First-principles data

H2Se adsorbed on bare NiSi(010), in the setting Pnma, whose b is the shortest axis, coverage 0.89 per nm², intact by RPBE (remark: not checked against measurements; the thin slab distorts; the surface is metastable, as it has a lower form; at best metastable, as a reacted form is lower in r2SCAN+rVV10) -> adsorption energy, defined as E(adsorbate/surface) − E(surface) − E(free adsorbate) -0.31 eV
SiPh(OMe)3 adsorbed on Si(100)-(2×1), with one H on each dimer atom, coverage 0.42 per nm², intact by r2SCAN+rVV10 -> minimum nonbonded O(ads)···H(surf) distance 2.55 Å
thermal (plasma-free) ALD of Ru on Ru(10-15), RuO4 + CH3OH chemistry, doses: 10 Pa for 2 s then 100 Pa for 10 s, with 5 s purges by a mean-field microkinetic model on r2SCAN+rVV10//rev-vdW-DF2 (worse than guessing on published processes) (remark: this model missed its lab check; every site acts as a step edge in the model; no growth of Ru, with solid RuO2 favoured; that may be false, as this functional puts deposition too far uphill) -> net growth per cycle (GPC) of Ru at 200 °C 0.00 atoms/nm², net growth per cycle (GPC) of Ru at 300 °C 0.00 atoms/nm², net growth per cycle (GPC) of Ru at 400 °C 0.12 atoms/nm²
a-InGaZnO4 cooled at a rate of 3 × 10¹² K/s, Zn atom (bonded to 4 O; 3.45 Å from the defect) at an O vacancy holding one H (charge -1; as H on metal; the missing O was bonded to 2 In, 1 Ga and 1 Zn; nearest metals In at 1.3 Å, In at 2.1 Å, Ga at 2.3 Å, Zn at 2.7 Å and Ga at 3.4 Å) by r2SCAN (remark: such values missed their lab check; a learned potential made the glass; metals trap two of the electrons, and in HSE06 such forms are almost never as stable as charge +1) -> nuclear quadrupole coupling constant C_Q of ⁶⁷Zn 26.0 MHz, asymmetry parameter η of the electric field gradient tensor 0.68
W(110) (clean surface), reaction [S]* + Hf(NMe2)4 → NMe2* + [S]Hf(NMe2)3* (Hf(NMe2)4 = tetrakis(dimethylamido)hafnium) at a full inhibitor layer of benzenethiol (bound by PhSH → C6H5* + S* + ½ H2; 2.0 per nm²), 1.48 nm² supercell by rev-vdW-DF2//r2SCAN+rVV10 (remark: not checked against measurements; an unconfirmed saddle) -> saddle-point energy relative to the isolated reactants 0.95 eV, activation barrier from the adsorbed state 1.81 eV
rutile SnO2 [P42/mnm], Rh on Sn's site by HSE06 -> most positive stable charge state 1 e, minimum stable charge q_min -1 e
columbium [Im-3m], F interstitial by PBEsol (remark: not checked against measurements) -> site energy of F relative to its most favourable site, E_f − E_f,min 0.00 eV
Mg at the Σ5 [001] symmetric tilt grain boundary with (210) boundary plane in fcc Ir, substitutional solute on the Ir site, 3.03 atoms nm⁻² by r2SCAN + Landauer transport (remark: this method missed its lab check on pure metals' clean boundaries; may not be converged) -> solute contribution to the specific grain boundary resistance 0.198 fΩ m², specific resistance 0.654 fΩ m², R̄ 57.3 %, specific Landauer conductance (per unit area) 0.8757 ×10¹⁵ S/m²
B3 aluminum monophosphide, Na on the Al site by DD-RSH-CAM -> zero-phonon line energy E_ZPL for capture of an electron by the defect with charge -1 1.18 eV, structural relaxation energy after a defect of charge -1 captures an electron 0.30 eV, mean phonon energy of the q → q − 1 electron-capture transition with q = -1 40 meV, lower bound on the Huang–Rhys factor S for electron capture in charge state -1 7.5, classical ΔEb for nonradiative electron capture at charge -1 0.66 eV, PL peak position for radiative electron capture by the -1 charge state 0.88 eV
V_O plus 2 N replacing 2 neighboring O, near the a-Al2O3/a-InGaZn4O7 heterointerface, distance from interface 1 into the amorphous Al2O3: 0.2 Å by r2SCAN (remark: one site in one model; shallow levels aren't counted; includes a wider rearrangement of the stack) -> energetically favored charge state with the Fermi level at the top of the valence band of amorphous InGaZn4O7 3 e, defect charge state with the Fermi level at the conduction band edge of amorphous InGaZn4O7 0.00 e
beta-carborundum, defect pair of O on the C site and the H interstitial, charge-state-specific ground-state geometry by HSE06 (remark: the pair may not be bound; not checked against measurements) -> shift of the defect formation energy on -1.5% hydrostatic volume change, q = +3, Fermi level pinned at the valence band maximum 25 meV, shift of the defect formation energy on +1.5% hydrostatic volume change, q = +3, Fermi level pinned at the valence band maximum -28 meV, change in defect formation energy at -2% biaxial strain in the (001) plane, most favorable orientation, charge state +3, Fermi level at the VBM 253 meV, change in defect formation energy at +2% biaxial strain in the (001) plane, most favorable orientation, charge state +3, Fermi level at the VBM 328 meV, strain-induced shift in formation energy for the lowest-energy defect orientation, uniaxial stress along [110], -1% strain, q = +3, EF = E_VBM 188 meV, strain-induced shift in formation energy for the lowest-energy defect orientation, uniaxial stress along [110], +1% strain, q = +3, EF = E_VBM 67 meV
amorphous SiO2 surface with an OH density of 4.1 nm⁻², reaction Ru(PhEt)(Et-chd) → Ru(PhEt)* + Et-chd (Ru(PhEt)(Et-chd) = (1-ethyl-1,4-cyclohexadiene)(ethylbenzene)ruthenium) at a full inhibitor layer of trimethoxy(propyl)silane (bound by Si(nPr)(OMe)3 + H* → SiC5H13O2* + CH4O; 2.8 per nm²), cell footprint 1.45 nm², gas pressure set to 10 Pa by transition-state theory on r2SCAN+rVV10 (remark: not checked against measurements; crowded by its periodic images; from a constrained structure, not a true saddle; one patch of a glass that a learned potential made; the slab has a lower form; with estimated vibrations) -> log10 of the first-order pre-exponential factor for reaction of the adsorbed species in s⁻¹ at 250 °C 13.1, log10 of the surface reaction rate constant relative to the adsorbed state, k in s⁻¹, T = 250 °C -43.7
dissociation of adsorbed BH3 into adsorbed BH2 and H on (CH3)3CN-precovered Mo(110) (2.9 (CH3)3CN per nm²), surface cell area 1.75 nm² by harmonic transition-state theory on optB88-vdW//rev-vdW-DF2 (remark: the same calculation in rev-vdW-DF2 missed its lab check on clean surfaces' barriers; the barrier may be too high, as the path starts above the reactants' lowest state) -> log10 kf(200 °C) in s⁻¹ 9.6, log10 kf(300 °C) in s⁻¹ 10.3, log10 kf(400 °C) in s⁻¹ 10.8, log10 kb (s⁻¹ per site, unit coverages) at 300 °C 7.3
vacancy-compensated Mg-doped Pca2₁ Hf0.5Zr0.5O2, Mg on 3.12% of cation sites and vacancies on 1.56% of O sites, (001) film, -3% biaxial strain, one Zr16Hf15MgO63 SQS by r2SCAN+rVV10 (remark: not checked against measurements) -> theoretical Eg (counting any defect levels) 4.17 eV
a-Si3N4 with 4.3 NH2/nm² and 4.3 NH/nm², reaction Ru(tmm)(CO)3 → Ru(tmm)(CO)2* + CO (Ru(tmm)(CO)3 = tricarbonyl(trimethylenemethane)ruthenium) at a full inhibitor layer of HCOOH (bound by HCOOH + NH2* → CHO2* + NH3; 4.3 per nm²), cell footprint 1.16 nm², gas pressure set to 10 Pa by transition-state theory on HSE06-D3(BJ)//r2SCAN+rVV10 (remark: not checked against measurements; an unconfirmed saddle; its edge-sharing tetrahedra may be unusually reactive; one patch of a glass that a learned potential made; the slab has a lower form; with estimated vibrations) -> Arrhenius activation energy of the reaction from the adsorbed state at 250 °C 1.73 eV, log10 of the surface reaction rate constant relative to the adsorbed state, k in s⁻¹, T = 250 °C -3.2, log10(k_−1/s⁻¹) for the reverse step at 250 °C 6.6, log10 of the probability of reaction per gas-surface collision at 250 °C -15.6
hafnium zirconate [P21], C on the Zr site, alloy with an ordered atomic arrangement by DD-RSH-CAM (remark: a charge may not be stable; the carriers may be the host's own) -> (3−/4−) thermodynamic transition level above the valence band edge 5.96 eV, (3−/4−) thermodynamic transition level below the conduction band edge 0.78 eV
pair of neutral Ne and Sc atoms in vacuum, lowest-energy spin-unrestricted solution found by scalar-relativistic r2SCAN -> number of unpaired electrons (nα − nβ) at r = 0.125 Å 1, number of unpaired electrons (nα − nβ) at r = 0.15 Å 1, number of unpaired electrons (nα − nβ) at r = 0.2 Å 1, number of unpaired electrons (nα − nβ) at r = 0.25 Å 1, number of unpaired electrons (nα − nβ) at r = 0.3 Å 1, number of unpaired electrons (nα − nβ) at r = 0.35 Å 1
pair of neutral Na and Rb atoms in vacuum, lowest electronic state found, relative to the separated-atom limit by scalar-relativistic CCSD(T) (remark: not checked against measurements) -> interaction energy at a separation of 3 Å -0.378 eV
bare Cu(111), HfCl4 adsorbed on a full inhibitor layer of butanethiol (bound by BuSH → C4H9S* + ½ H2; 6.1 per nm²), 1.48 nm² cell, gas at 10 Pa by transition-state theory on r2SCAN+rVV10 (remark: not checked against measurements; with estimated vibrations) -> log10 of the equilibrium fractional coverage by the intact molecule at 250 °C, ignoring reactions -10.6
β-Ga2O3 [C2/m], vacancy of O next to a vacancy of O, on the O site with 3 Ga neighbours at a mean 1.87 Å and the O site with 3 Ga neighbours at a mean 1.87 Å, net spin 1 μB at charge +1 and 0 μB at charge 0, in a metastable form at charge +1 by DD-r2SCAN (remark: one charge is never the lowest (negative U)) -> (+/0) thermodynamic transition level above the valence band edge 2.72 eV, (+/0) thermodynamic transition level below the conduction band edge 2.82 eV
hydroxylated monoclinic ZrO2(-111), with 4.5 bridging OH per nm², reaction Ru(tmm)(CO)3 → Ru(tmm)(CO)2* + CO (Ru(tmm)(CO)3 = tricarbonyl(trimethylenemethane)ruthenium) at a full inhibitor layer of acetylacetone (enol) (bound by Hacac + OH* → C5H7O2* + H2O; 3.0 per nm²), less one molecule per cell,, 1.33 nm² cell, gas at 10 Pa by transition-state theory on HSE06-D3(BJ)//r2SCAN+rVV10 (remark: not checked against measurements; a spectator ligand has slipped on or left its metal; the reference layer relaxed to a lower form; with estimated vibrations) -> log10(r_net / s⁻¹) per site at 150 °C, competing reactions neglected -17.9, log10(r_net / s⁻¹) per site at 250 °C, competing reactions neglected -14.6, log10(r_net / s⁻¹) per site at 350 °C, competing reactions neglected -12.4
gaseous PbH, name: lead monohydride by r2SCAN-D4//ωB97X-D3(BJ) (remark: not checked against measurements) -> IE_v 7.39 eV, IP_ad 7.39 eV, vertical EA 0.98 eV, electron affinity (adiabatic) 1.00 eV, vertical photodetachment energy of the anion 0.99 eV
a-InGaZnO (In:Ga:Zn = 2:3:1), O atom (bonded to 1 In and 2 Ga; 2.69 Å from the defect) at an O vacancy holding two H (charge 0; as two H on metals; the missing O was bonded to 2 In, 1 Ga and 1 Zn; nearest metals In at 1.8 Å, Ga at 2.1 Å, Zn at 2.4 Å, In at 2.4 Å and In at 3.4 Å) by r2SCAN (remark: such values missed their lab check; a learned potential made the glass) -> oxygen-17 quadrupolar coupling C_Q 4.93 MHz, asymmetry parameter η of the electric field gradient tensor 0.29
oxygen-deficient HfO2 in the antipolar Pbca phase, with 1.56% of oxygen sites empty and no charge compensation, lattice-matched to the (111) plane of the polar phase at 0% biaxial strain, in its own lowest-energy orientation, Hf32O63 supercell by LDA (remark: not checked against measurements) -> energy above the polar Pca2_1 film -18.8 meV per formula unit
Sn on In's site with added H near the interface of amorphous Al2O3 on amorphous In3GaZn2O8, 0.0 Å into the amorphous Al2O3 from interface 1 by r2SCAN (remark: one site in one model; one charge is only metastable; the glass itself may hold the carrier; the same calculation in HSE06 missed its lab check) -> (+2/0) charge transition level above the VBM of amorphous In3GaZn2O8 2.01 eV, (+1/0) charge transition level above the VBM of amorphous In3GaZn2O8 1.44 eV
atomic Cl adsorbed on Co/Si-terminated CoSi(100) precovered with 8.5 Cl per nm², 1.17 nm² cell by rev-vdW-DF2 (remark: this method missed its lab check on clean surfaces; the surface itself rearranges; the layer rearranges into a higher form than its reference, and a lower one may exist) -> energy of adsorption (negative = exothermic) -2.03 eV, ΔΔE_ads vs. clean surface (positive = weaker binding) 1.42 eV
gaseous SiMe2(NHtBu)⁻, singlet, anion of: (tert-butylamido)dimethylsilicon by ωB97X-D3(BJ) -> Hirshfeld charge q(Si) -0.08 e, minimum Hirshfeld partial charge on any one CH3 ligand -0.28 e, most positive sum of stockholder (Hirshfeld) atomic charges over one methyl ligand -0.27 e, Hirshfeld charge on the tert-butylamido ligand -0.37 e
H2O* ⟶ OH* + H* dissociation on the mixed Ru/Si-terminated (110) facet of RuSi (CsCl type) by harmonic transition-state theory on r2SCAN+rVV10//rev-vdW-DF2 (remark: the same calculation in rev-vdW-DF2 missed its lab check on barriers) -> log10 kf(200 °C) in s⁻¹ 2.7, log10 kf(300 °C) in s⁻¹ 4.3, log10 kf(400 °C) in s⁻¹ 5.4, log10 kb (s⁻¹ per site, unit coverages) at 300 °C 2.7, log10 of the reactive sticking coefficient at 300 °C -6.1
LaPdSb [P63/mmc], r2SCAN-relaxed structure by r2SCAN+SOC + Boltzmann transport with a constant mean free path (remark: the same calculation in r2SCAN missed its lab check; without dispersion, so weakly bound layers or chains may lie too far apart; so anisotropic that a polycrystal's value can lie far from the mean) -> low-field ordinary Hall constant at 295 K for a field applied along the a direction (positive if hole-like) 24.1 ×10⁻¹⁰ m³/C, normal Hall coefficient at 295 K in a weak magnetic field parallel to c (negative for n-type conduction) 1.00 ×10⁻¹⁰ m³/C, orientation-averaged normal Hall coefficient at 295 K (low field, negative for n-type conduction) 16.4 ×10⁻¹⁰ m³/C
bare TiN(100), reaction Mo(NMe2)4 → Mo(NMe2)3* + NMe2* (Mo(NMe2)4 = tetrakis(dimethylamido)molybdenum), 1.16 nm² cell by r2SCAN+rVV10 (remark: a structure isn't fully relaxed; crowded by its periodic images) -> dTS(Mo–N) of the bond cleaved in the reaction 3.57 Å, lower bound for the imaginary normal-mode frequency of the first-order saddle point 159 cm-1
pair of neutral N and K atoms in vacuum, lowest electronic state found, relative to the separated-atom limit by scalar-relativistic PBE0 (remark: not checked against measurements) -> interaction energy at a separation of 0.35 Å 893.2 eV, interaction energy at a separation of 0.4 Å 646.2 eV, interaction energy at a separation of 0.45 Å 484.3 eV, interaction energy at a separation of 0.5 Å 371.9 eV, interaction energy at a separation of 0.6 Å 220.3 eV, interaction energy at a separation of 0.7 Å 126.1 eV
pseudomorphic Rh overlayer on Nb(100) by RPBE (remark: the same calculation in r2SCAN+rVV10 missed its lab check on wetting) -> differential formation energy per atom of monolayer 1, unstrained bulk metal reference (wetting if negative) -1.29 eV, layer 2 addition energy per atom, relative to the equilibrium bulk metal 0.60 eV, layer 3 addition energy per atom, relative to the equilibrium bulk metal 0.19 eV, Δγ for the first monolayer, bulk-metal reference -1.87 J/m2, adsorption energy per atom of the first monolayer, free-atom reference (positive = exothermic) 6.28 eV, subsurface burial energy of the first monolayer, per atom (negative if burial is favored) 0.88 eV